First-principles data

TiGaAl2 (space group I4/mmm), (112) surface by r2SCAN meta-GGA => E_surf 1.6 J/m²
NiPd3S4 (space group P42/m), (110) surface, no spin by r2SCAN meta-GGA (remark: may be polar) => E_surf 1.0 J/m²
In3AsSe3 (space group Cm), (001) facet by r2SCAN+rVV10 (remark: perhaps lowered by a distortion) => E_surf 0.6 J/m²
Y2Zr3Si4 (space group P41212), (001) facet by r2SCAN+rVV10 => E_surf 1.9 J/m²
CuHgInTe3 (space group C2221), (310) facet by r2SCAN+rVV10 => E_surf 0.4 J/m²
LaAuZnP2 (space group P3m1), (11-20) surface by r2SCAN meta-GGA => E_surf 0.8 J/m²
BaPd3Sn (space group Imma), (101) surface by r2SCAN meta-GGA => E_surf 1.0 J/m²
LaMgAl4 (space group P6/mmm), (11-24) facet by r2SCAN meta-GGA => E_surf 1.1 J/m²
ordered Hf2Ga0.5Al0.5C (space group P-6m2), (0001) facet by r2SCAN meta-GGA => E_surf 2.1 J/m²
KAlO2 (space group I-42d), (112) facet by r2SCAN+rVV10 => E_surf 1.6 J/m²
Cu2ZnGeTe3S (space group Cm), (100) facet by r2SCAN meta-GGA => E_surf 0.4 J/m²
Sc2Pt3Si2 (space group Pbam), (100) surface by r2SCAN meta-GGA => E_surf 1.8 J/m²
Nb4NiGa (space group P4/mcc), (101) facet, NM calculation by r2SCAN meta-GGA => E_surf 2.5 J/m²
TaSe (space group R-3m), (0001) facet by r2SCAN+D4 => E_surf 0.1 J/m²
BaCuScS3 (space group Cmcm), (130) facet by r2SCAN+rVV10 => E_surf 0.6 J/m²
Ba4CaCrSi8B4O28 (space group Fmm2), (010) surface by r2SCAN meta-GGA (remark: perhaps lowered by a distortion) => E_surf 1.2 J/m²
orthorhombic Mo2NiB2, (010) facet, NM calculation by DFT (PBEsol) => E_surf 3.4 J/m²
ZrAsTe (space group Immm), (011) facet by r2SCAN meta-GGA => E_surf 0.3 J/m²
LiLa3MnO7 (space group P21/m), (001) facet by r2SCAN+U => E_surf 1.0 J/m²
Sr6ZrO8 (space group Fm-3m), (210) facet by r2SCAN meta-GGA => E_surf 1.1 J/m²
Cu2MgGeSe4 (space group I-4), (101) surface by r2SCAN meta-GGA => E_surf 0.5 J/m²
CuHg2BSe4 (space group I-42m), (110) facet by r2SCAN+rVV10 (remark: perhaps lowered by a distortion) => E_surf 0.4 J/m²
ErCuGe (space group P63mc), (0001) facet by DFT (PBEsol) => E_surf 1.7 J/m²
Zr2Co17 (space group P63/mmc), (10-10) facet by r2SCAN meta-GGA => E_surf 2.3 J/m²
Cs16OF15 (space group R-3m), (01-15) facet by r2SCAN meta-GGA (remark: perhaps lowered by a distortion) => E_surf 0.2 J/m²
CsUO3F (space group P21/m), (112) surface by r2SCAN meta-GGA => E_surf 0.3 J/m²
RuRh16Pt7 (space group Cm), (11-1) facet by r2SCAN meta-GGA => E_surf 2.5 J/m²
Ag16Ge7SiO24 (space group P1), (111) surface by r2SCAN meta-GGA => E_surf 0.7 J/m²
CuMg2AlSe4 (space group Pmn21), (110) surface by r2SCAN+rVV10 => E_surf 0.5 J/m²
Sr2InRuO6 (space group C2/m), (010) surface by r2SCAN meta-GGA => E_surf 1.5 J/m²
TaNb2O6 (space group P42/mnm), (110) surface by r2SCAN meta-GGA => E_surf 1.2 J/m²
Pd3Cu3Ga2 (space group Pmmm), (112) facet by r2SCAN meta-GGA => E_surf 1.3 J/m²